Calculated properties

Compound  Space group  Case  Method  Mean strain normal to the load axis [%]
ordered In₀.₂₅Ga₀.₂₅Al₀.₅P  #111  +0.8% uniaxial deformation along [001]  r2SCAN  -0.256